Calculated properties

Within MACE-MPA-0 (machine-learned potential), GeO₈Si₂Sn [Immm, #71] (remark: without LO-TO splitting) is found to have a highest zone-center phonon of 874 cm-1.